- triclinic C16H14CoN4O2S2 (space group #2): r2SCAN+rVV10 shear modulus G 5.7 GPa, modulus of elasticity in tension 15.0 GPa, Poisson ratio 0.32, calculated density 1.66 g/cm³, bulk modulus B 11.5 GPa, elastic anisotropy index Aᵁ 4.9
- tetragonal Ba3Ir2O7 (space group #139): DFT (r2SCAN) real part of the dielectric function at 633 nm 4.6, imaginary permittivity ε″ at 633 nm 0.60
- tetragonal MgNiRh2N (space group #123): DFT (r2SCAN) ωp 3.80 eV, root mean square (RMS) electron velocity on the Fermi surface 3.36 ×10⁵ m/s, product of resistivity and mean free path 12.1 ×10⁻¹⁶ Ω m², minimum plasma frequency 3.70 eV, maximum plasma frequency 4.00 eV, best-axis ρλ 11.4 ×10⁻¹⁶ Ω m²
- orthorhombic Sc2FeNiGa4 (space group #38): DFT (r2SCAN) mean atoms-in-molecules (AIM) charge on Sc 1.54 e, mean atoms-in-molecules (AIM) charge on Fe -0.50 e, mean atoms-in-molecules (AIM) charge on Ni -0.84 e, mean atoms-in-molecules (AIM) charge on Ga -0.44 e
- SrHfTaIr2 (space group I-4m2): DFT (r2SCAN) ε2^inter(3 eV) 10, ε2^inter(5 eV) 9.7
- tetragonal La2Ni4Sn3Sb (space group #115): DFT (r2SCAN) average Bader volume of La 22.4 Å3, average Bader volume of Ni 16.4 Å3, average Bader volume of Sn 23.0 Å3, average Bader volume of Sb 24.0 Å3
- tetragonal Ca2Sc2Sb2P (space group #139): r2SCAN+rVV10 ⟨ε2^inter⟩ (800–2500 nm) 6.0
- Ba2CaMg3 (space group P4/mmm): DFT (r2SCAN) formation energy per atom -0.05 eV atom⁻¹
- AcScZn2Al2 (space group P-3m1): DFT (r2SCAN) reflection dip wavelength λ_dip 740 nm, reflectance R(λ_dip) 50 %
- tetragonal Tl2POF5 (space group #107): r2SCAN+rVV10 E_above_hull 77 meV atom⁻¹, E_coh per atom 4.06 eV atom⁻¹, calculated density 6.31 g/cm³, formation energy with SOC -2.293 eV atom⁻¹
- triclinic C12H18Cl2N2O2 (space group #2): r2SCAN+rVV10 electron DOS effective mass 5.5 m₀, CB effective density of states at 300 K 3.2e+20 cm⁻³, energy distance from the lowest conduction band to the next 0.25 eV, effective mass of a hole (m*h) 20 m₀, m*_DOS,h 14 m₀, effective valence band density of states (300 K) 1.3e+21 cm⁻³
- trigonal Zr3InCN (space group #164): DFT (r2SCAN) ε2^inter(0.5 eV) 57, ε2^inter(0.75 eV) 42, ε2^inter(1 eV) 33, ε2^inter(1.25 eV) 24, ε2^inter(1.5 eV) 27, ε2^inter(2 eV) 21
- C12H36Br8N6O2Pd3 (space group P-1): hybrid DFT (HSE06) calculated band gap Eg 3.04 eV
- LaFeO3 (space group Imma): r2SCAN+U a-axis electron effective mass 9.1 m₀, effective mass of electrons along the crystallographic c axis 9.4 m₀, me*[010] 19 m₀
- hexagonal ScZrPd4Ga2 (space group #187): DFT (r2SCAN) lightness in the CIE L*a*b* color space 69, a* -2, CIELAB b* (+ yellow, − blue) -10, metric chroma C*ab 10
- PdSi64 (space group P-43m): r2SCAN+SOC SO split-off energy 0.041 eV, energy separation of the spin-split valence bands 0.00 meV, conduction-band spin splitting Δc 0.00 meV
- monoclinic Sr2LaNpO6 (space group #14): r2SCAN+U average Bader volume of Sr 17.3 Å3, average Bader volume of La 18.6 Å3, average Bader volume of Np 15.1 Å3, average Bader volume of O 15.7 Å3
- hexagonal lead chlorophosphate (Pb5(PO4)3Cl) (space group #176): DFT (r2SCAN) occupation n_6s per Pb atom 1.9, lead 6s band centre (filled states only, valence band top at zero) -5.16 eV, occupation n_6p per Pb atom 0.8, lead 6p band centre (filled states only, valence band top at zero) -3.58 eV, occupation n_3p per P atom 1.0, phosphorus 3p band centre (filled states only, valence band top at zero) -5.12 eV
- hexagonal AgS (space group #194): DFT (r2SCAN) average volume per atom 22.1 Å³/atom
- orthorhombic HfZr2NiCu2In3 (space group #38): DFT (r2SCAN) ε2^inter(0.5 eV) 51, ε2^inter(0.75 eV) 33, ε2^inter(1 eV) 31, ε2^inter(1.25 eV) 33, ε2^inter(1.5 eV) 28, ε2^inter(2 eV) 21
- La2Cu15Zn2 (space group R-3m): DFT (r2SCAN) shortest Cu–Cu distance 2.47 angstrom, shortest Zn–Zn distance 2.51 angstrom, shortest La–Cu distance 3.07 angstrom
- triclinic Zr2CoNi (space group #2): DFT (r2SCAN) shortest Co–Ni distance 2.55 angstrom, shortest Zr–Co distance 2.56 angstrom, shortest Zr–Ni distance 2.59 angstrom
- monoclinic As2TeSe6 (space group #12): hybrid DFT (HSE06) calculated SOC-corrected band gap 0.00 eV
- orthorhombic Li2PoO3 (space group #67): r2SCAN shifted to the HSE06 gap+SOC zero-frequency electronic refractive index 1.93, ε∞ 3.71, index of refraction at 589 nm 2.00, long-wavelength birefringence 0.353, optical birefringence at 589 nm 0.428, Abbe number Vd 17